First-principles data

## Mg36Hf4BiN3 (space group P-3m1), (0001) surface
RPBE results
RPBE ΔE$_{ads}$(*Cl): -1.55 eV
E$_{ads}$ of OH (RPBE): -1.29 eV
E$_{ads}$(Cl) − E$_{ads}$(OH) (RPBE): -0.26 eV

## ZnAl$_2$ (space group P$\bar{3}$m1), (0001) slab
RPBE results
RPBE ΔE$_{ads}$(*Cl): -0.53 eV

## Pb$_2$Pd$_2$O$_7$ (space group Fd$\bar{3}$m), (111) slab
RPBE results
RPBE ΔE$_{ads}$(*Cl): 0.04 eV

## Hf$_2$Te (space group P4/nmm), (001) slab, slab: large
RPBE results
RPBE ΔE$_{ads}$(*Cl): -0.30 eV

## ErNiAl$_4$Ge$_2$ (space group R$\bar{3}$m), (10$\bar{1}$4) slab, slab: large
RPBE results
remark: relaxed again to a volume 9% larger than its try's
RPBE ΔE$_{ads}$(*Cl): -1.42 eV
E$_{ads}$ of OH (RPBE): -0.93 eV
E$_{ads}$(Cl) − E$_{ads}$(OH) (RPBE): -0.50 eV

## TaCoGe (space group Pnma), (210) slab, slab: large
RPBE results
RPBE ΔE$_{ads}$(*Cl): -1.31 eV
E$_{ads}$ of OH (RPBE): -0.94 eV
E$_{ads}$(Cl) − E$_{ads}$(OH) (RPBE): -0.38 eV

## Co$_5$Ga$_4$Sb$_2$ (space group C2/m), (001) slab, slab: large
RPBE results
remark: relaxed again into space group R-3m, with a volume 11% larger than its try's
RPBE ΔE$_{ads}$(*Cl): -0.02 eV

## Mg$_2$GaB (space group P$\bar{3}$m1), (0001) slab, slab: large
RPBE results
RPBE ΔE$_{ads}$(*Cl): -1.58 eV
E$_{ads}$ of OH (RPBE): -1.40 eV
E$_{ads}$(Cl) − E$_{ads}$(OH) (RPBE): -0.18 eV

## Ir14Zn14B (space group P3), (0001) surface, slab: large
RPBE results
RPBE ΔE$_{ads}$(*Cl): -1.26 eV
E$_{ads}$ of OH (RPBE): -1.35 eV
E$_{ads}$(Cl) − E$_{ads}$(OH) (RPBE): 0.09 eV

## WAl6 (space group Cmcm), (100) surface, slab: large
RPBE results
RPBE ΔE$_{ads}$(*Cl): -1.39 eV
E$_{ads}$ of OH (RPBE): -1.09 eV
E$_{ads}$(Cl) − E$_{ads}$(OH) (RPBE): -0.29 eV

## Ni$_{10}$Ge$_2$BTe$_3$ (space group Amm2), (001) slab, slab: large
RPBE results
RPBE ΔE$_{ads}$(*Cl): -0.79 eV
E$_{ads}$ of OH (RPBE): -0.89 eV
E$_{ads}$(Cl) − E$_{ads}$(OH) (RPBE): 0.09 eV

## MgGaAl$_2$ (space group P4/mmm), (111) slab, slab: large
RPBE results
RPBE ΔE$_{ads}$(*Cl): -1.19 eV
E$_{ads}$ of OH (RPBE): -0.99 eV
E$_{ads}$(Cl) − E$_{ads}$(OH) (RPBE): -0.20 eV

## MgNi$_2$Ga (space group Fm$\bar{3}$m), (110) slab
RPBE results
RPBE ΔE$_{ads}$(*Cl): -1.31 eV

## Mg$_2$AlB$_5$ (space group R$\bar{3}$m), (0001) slab, slab: large
RPBE results
RPBE ΔE$_{ads}$(*Cl): -1.02 eV
E$_{ads}$ of OH (RPBE): -0.81 eV
E$_{ads}$(Cl) − E$_{ads}$(OH) (RPBE): -0.21 eV

## Mg$_2$Ta$_2$C$_3$ (space group R$\bar{3}$m), (0001) slab, slab: large
RPBE results
RPBE ΔE$_{ads}$(*Cl): -2.05 eV
E$_{ads}$ of OH (RPBE): -1.70 eV
E$_{ads}$(Cl) − E$_{ads}$(OH) (RPBE): -0.35 eV

## Mg14CdPb (space group P-3m1), (0001) surface
RPBE results
RPBE ΔE$_{ads}$(*Cl): -1.57 eV
E$_{ads}$ of OH (RPBE): -1.30 eV
E$_{ads}$(Cl) − E$_{ads}$(OH) (RPBE): -0.27 eV

## MgAl2Ge2 (space group P-3m1), (0001) surface, slab: large
RPBE results
RPBE ΔE$_{ads}$(*Cl): -2.21 eV
E$_{ads}$ of OH (RPBE): -1.68 eV
E$_{ads}$(Cl) − E$_{ads}$(OH) (RPBE): -0.53 eV